Computed values

HSE run on magnesium zinc oxide (MgZn2O3), (010) film, ~15 Å thick ({110} of the parent cubic lattice), outermost Zn replaced by Cd finished: EA = 3.8 eV
MS2 run on MgGeSi2O6 (R3), sheet, 2-layer stack (remark: doubtful) finished: EA = 0.8 eV
PBE+D4 run on Ga5P3As2 (100) (I-4m2), film thickness 5.9 Å finished: EA = 4.9 eV
GGA-PBEsol run on ZrTiO4 (C2/m), (100) surface, 18.2 Å film finished: EA = 4.3 eV